DFT results

crystal  symmetry  case  functional  remark  surface energy σ [J m⁻²]
AgCo  No. 187  (11-20)-oriented surface, 6.8 Å thick film  RPBE  doubtful: it includes the strain energy of another functional's geometry  0.75